Computed values

## Co2Pt2NiAl [No. 12], -3% uniaxial deformation along [001]
DFT (PBEsol) results
unit-cell parameter a: 8.221 Å
b-axis lattice constant: 3.751 Å
cell parameter along the c axis: 5.059 Å
theoretical density: 13.35 g/cm^3
average nearest-neighbor distance ⟨d_NN⟩: 2.522 Å
shortest Al–neighbor distance in the first coordination shell: 2.529 Å

## Ti3CrC4 [No. 65]
OFR2 results
D(E) averaged from about 0.2 eV below to about 0.2 eV above E_F: 0.306 states/eV per atom
electron spin polarization in an energy window around E_F: 45.16 %
largest local magnetic moment (spin contribution): 1.747 μ_B